DFT results

post-reaction complex of the ligand exchange WH2(O)Cl2 + AlH3 → WH3(O)Cl + AlH2Cl in the gas phase, spin multiplicity 1 by ωB97X-D3(BJ) (ωB97X-V for some structures) -> entropy relative to the separated reactants at 298 K and 1 bar -152.4 J/(mol K)
Pd_6 on single-layer MoSe2, lowest-energy flat-lying configuration by r²SCAN+rVV10 -> minimum Pd-Pd interatomic distance in the cluster 2.75 Å, shortest distance to a surface Se atom 2.38 Å, cluster net charge from Bader analysis -0.01 e, cluster net spin magnetic moment from Hirshfeld analysis 0.0 Bohr magnetons, adhesion energy of the cluster to the support, without cluster relaxation energy (positive = attractive) 7.34 eV
bare Ru(0001), band of the symmetric C-H stretch of CH3 bonded to N (4 modes per cell) at the reacting site after the step Hf(NMe2)4 → Hf(NMe2)3* + NMe2*, 1.0 nm² cell by rev-vdW-DF2 (remark: not checked against measurements; the product may have lower forms) -> infrared intensity per cell for polarization perpendicular to the surface 73 km/mol
O vacancy near the interface of HfO2/SiO2 on Si(001) (model 2), a-SiO2, 2.8 Å from interface 3, the 2nd SiO2/HfO2 interface, site with 2 Si neighbours by TASK (remark: one site in one model; a metastable level in HSE06; the carrier is trapped on other atoms nearby; its rebonding leaves an atom further out short of a bond; the defect moves or rebonds away from this site; not converged with the cell's size; the same calculation in HSE06 missed its lab check) -> energy of the +2/+1 charge transition level above the valence-band maximum of silicon 0.48 eV
clean (100) surface of germanium with p(2×2) ordering of buckled dimers, surface Ge atom (bonded to 3 Ge, and to F of the adsorbate; 0.5 Å below the adsorbate-free surface's top heavy atom; one of 2 alike) beside the adsorbed product of the step WF5* → WF4* + F* (earlier: WF6 dissociates at its bond to F), θ = 0.78 nm⁻² by r²SCAN ΔSCF on r²SCAN+rVV10 geometries (remark: its lab check passed, but had no case like this; a 3p hole stands in for the 3d one; the product may have lower forms; less sure, as electrons probably drifted into a level that the hole pulls down) -> binding energy E_b of the germanium 3d5/2 level with respect to the vacuum level of the surface without adsorbates (calibrated to one measured line) 34.18 eV, Ge 3d5/2 chemical shift referenced to the substrate's own Ge 3d5/2 line 0.38 eV, ΔBE_final(Ge 3d5/2) vs. substrate peak 0.30 eV
one S atom on a free-standing graphene sheet with a double-vacancy defect by HSE06-D3(BJ) on r²SCAN+rVV10 geometries (remark: barely checked against measurements) -> change in adsorption energy from the pristine sheet to the deepest site, negative if more strongly bound -5.80 eV
AlN (10-10) face with all top aluminum sites singly occupied by NH2 and all top nitrogen sites singly occupied by hydrogen, Sn atom (in C6H18N3Sn; bonded to 3 N, and to 2 N of the surface) of the adsorbed product of the step N-H* + Sn(NMe2)4 → N-Sn(NMe2)3* + HNMe2, θ = 1.08 nm⁻² by r²SCAN on r²SCAN+rVV10 geometries (remark: the product may have lower forms) -> Q_Bader of Sn (ground state) 2.14 e, atoms-in-molecules (AIM) charge on Sn with the core vacancy present and its charge counted 2.34 e, number of electrons gained by the adsorbate on core-hole formation from Bader analysis, which overestimates the charge transfer 0.30
the reaction SiH4* → SiH3* + H* on Si-terminated tetragonal WSi2(112) precovered with 6.4 Br per nm², 1.24 nm² cell by harmonic transition-state theory on rev-vdW-DF2 (remark: this method missed its lab check on clean surfaces' barriers; the surface itself rearranges; the layer has a lower arrangement that the search missed) -> base-10 logarithm of the forward reaction rate constant in s⁻¹ at 200 °C 2.7, base-10 logarithm of the forward reaction rate constant in s⁻¹ at 300 °C 4.2, base-10 logarithm of the forward reaction rate constant in s⁻¹ at 400 °C 5.2
amorphous In-Zn oxide (In:Zn = 1:5), Zn atom (bonded to 4 O at 1.93 to 2.06 Å) (the higher in coupling of 2 such), defect-free, quenched sample 4 by HSE06 on r²SCAN geometries (remark: such values missed their lab check; a learned potential made the glass) -> ⁶⁷Zn quadrupole coupling constant (C_Q) 17.9 MHz
orthorhombic antipolar HfO2 (space group No. 61, Pbca) containing silicon on 3.12% and tin on 3.12% of its cation sites, no applied stress, one SQS realization with cell contents Hf30SiSnO64 by r²SCAN+rVV10 (remark: not checked against measurements) -> shortest lattice parameter of the pseudocubic cell 4.981 Å, intermediate pseudocubic lattice constant 5.045 Å, long-axis lattice parameter of the pseudocubic cell 5.201 Å
O vacancy near the SiO2/polar-Al0.25Ga0.75N interfaces, 1.1 Å into the amorphous SiO2 from interface 2, the N face, (000-1), of Al0.25Ga0.75N against SiO2, total charge 0, reaction: Si-Si + a free H atom → Si• + H-Si, or a bridge of H by DFT-HSE06 (remark: one path at one site in one model; not checked against measurements) -> energy barrier from the initial state to the transition state 0.63 eV, E_TS − E_FS 1.70 eV, reaction energy -1.07 eV
Nb_6 cluster on the clean Ti-terminated TiN(111) surface, energetically preferred 3D or upright adsorption geometry by DFT-PBEsol (remark: the slab's magnetism may be an artefact) -> minimum Nb-Nb interatomic distance in the cluster 2.40 Å, shortest distance to a surface Ti atom 2.42 Å, cluster net charge from Bader analysis -1.94 e, cluster net spin magnetic moment from Hirshfeld analysis 0.0 Bohr magnetons, adhesion energy of the cluster to the support, without cluster relaxation energy (positive = attractive) 18.53 eV
monoclinic HfO2 in P21/c, Pd on Hf's site, charge -3, spin 1/2, about C1 symmetry, nucleus: O with 3 Hf at 2.11 to 2.16 Å and 1 Pd at 2.26 Å, 2.26 Å from the atom with the most spin by r²SCAN on HSE06 geometries -> eQV_zz/h at the ¹⁷O nucleus 1.27 MHz, ∫(ρ↑ − ρ↓) dV over the atom's Voronoi cell 0.075 electrons
bilayer of a-HfO2 on top of a-InGaZn4O7, In atom (bonded to 5 O at 2.01 to 2.19 Å; 2.0 Å from the defect's centre; 1.9 Å into the amorphous InGaZn4O7 from the interface) at an O vacancy with added 2 H (charge +4; 1.0 Å into the amorphous InGaZn4O7 from the interface) in a stack by HSE06 ΔSCF (remark: atoms' shifts narrowly missed their lab check; one small model of the interface; includes a wider rearrangement of the stack; the passivant doesn't stay bonded at the defect) -> In 3d chemical shift from the average binding energy in the bulk-like region of the amorphous InGaZn4O7 in the absence of the defect 0.95 eV
Mg and Si co-doped wurtzite GaN (16.7% and 16.7% of cation sites, respectively), ε = -2% (biaxial), (0001) film, Ga32Mg8Si8N48 SQS supercell, collective wurtzite-to-wurtzite inversion via the layered-hexagonal geometry by DFT-r2SCAN (remark: not checked against measurements) -> ferroelectric switching barrier 605.0 meV per formula unit, energy difference between the reversed and initial states at fixed dopant positions 2.7 meV per formula unit, spontaneous polarization P_s (half the switched charge along c) 142.3 μC/cm2
amorphous Nb2O5, one triplet O2 molecule by r²SCAN on r²SCAN+rVV10 geometries (remark: not checked against measurements; a learned potential made the glass; the search can miss sites where the gas takes an electron or reacts; in some cells what the saddle joins is unconfirmed, or the top is approximate, as no saddle converged, or a lower path may be missing, or counted from a lower form of the glass) -> median E_a for diffusion (highest transition state on the easiest route through the glass vs. the most stable site, n = 5 cells) 1.79 eV
amorphous oxide of In and Ga in the atomic ratio 2:1, In atom (with a share of the trapped electrons; neighbours O at 2.10, 2.18, 2.26, 2.26 and 2.33 Å; nearest metal In at 3.13 Å; 1.9 Å from the defect) at an O vacancy (charge 0; the missing O was bonded to 4 In; nearest metals In at 1.8 Å, In at 1.9 Å, In at 2.4 Å, In at 2.5 Å and Ga at 3.5 Å) by HSE06 ΔSCF on r²SCAN geometries (remark: not checked against measurements; a learned potential made the glass) -> In 3d core-level binding energy shift relative to the In average in the defect-free film -0.60 eV
H-free amorphous silicon oxycarbide (9% C) with one extra Mg atom, lowest-energy site per supercell, averaged over supercells by DFT-r2SCAN (remark: not checked against measurements; the glass is a bond-switching model; a charge between them is left out, as it didn't stay on the guest) -> ε(2+/0) − E_v 2.41 eV
alpha-quartz SiO2 in P3221, Hf on Si's site next to Hf on Si's site, charge -1, spin 1/2, about C1 symmetry, nucleus: O with 1 Si at 1.59 Å and 1 Hf at 1.95 Å, 1.95 Å from the atom with the most spin by DD-PBE0 on HSE06 geometries -> ¹⁷O A_iso -16.4 MHz, uniaxial hyperfine constant b of the oxygen-17 nucleus (A∥ = a + 2b) -1.76 MHz, eQV_zz/h at the ¹⁷O nucleus -2.81 MHz, ∫(ρ↑ − ρ↓) dV over the atom's Voronoi cell 0.017 electrons
H/Si(100)-(2×1) with one H at each end of every dimer, reaction Si-H* + GaMe3 → Si-Me* + GaHMe2 (ligand's swap with surface hydrogen), slab area 1.18 nm² per cell by transition-state theory on HSE06-D3(BJ)//r²SCAN+rVV10 (remark: not checked against measurements) -> log10 of the gas-surface reaction rate per available site (s⁻¹) at a reactant partial pressure of 1 Torr and 100 °C -8.7, log10 of the gas-surface reaction rate per available site (s⁻¹) at a reactant partial pressure of 1 Torr and 200 °C -6.9, log10 of the gas-surface reaction rate per available site (s⁻¹) at a reactant partial pressure of 1 Torr and 300 °C -5.7, log10 of the gas-surface reaction rate per available site (s⁻¹) at a reactant partial pressure of 1 Torr and 400 °C -4.8, log10 of the first-order rate constant in s⁻¹ for barrier crossing from the adsorbed state at 100 °C -4.1, log10 of the first-order rate constant in s⁻¹ for barrier crossing from the adsorbed state at 200 °C -0.9
amorphous oxide of In and Ga in the atomic ratio 1:2, Ga atom (bonded to 4 O at 1.81 to 1.88 Å), defect-free, melt-quenched sample 3 by DFT-r2SCAN (remark: such values missed their lab check; a learned potential made the glass) -> ⁷¹Ga quadrupole coupling C_Q (eQV_zz/h) 11.3 MHz, quadrupolar asymmetry 0.33
lone scandium atom on a free-standing one-layer 1T-HfSe2 membrane with one missing Se atom in the top face by r²SCAN+rVV10 (remark: not checked against measurements; may not be converged) -> crossing barrier from the upper face to the lower face, with the landed adatom as initial state 2.14 eV, ΔE‡ for upward passage through the sheet, relative to the landing site on the lower face 2.11 eV
third TS in the Si-Ge bond-breaking reaction between OH⁻(aq) and the SiGe model cluster Si(SiH3)2(OH)-GeH3, 3 further explicit waters, etchant at 1 mol/L, associative path; at this point: H transfer by ωB97M-V/SMD//B3LYP-D4 -> IAO-derived charge of the silicon center 1.08 e, IAO atomic charge on the departing Ge atom -0.07 e
ZnInGaO4 (indium gallium zinc oxide) in R3m, O vacancy, ordered model, O site with 1 Ga and 3 In nearest neighbors, neutral defect density 1e20 cm⁻³, at 300 K in the relaxation time approximation by PBEsol (partly with r²SCAN force constants) + T-matrix and Boltzmann transport (remark: the same calculation in r2SCAN missed its lab check; the real, disordered material conducts heat much less well; a lower structure may have been missed; this charge state may not be the stable one) -> phonon mean free path at 50% cumulative thermal conductivity 220 nm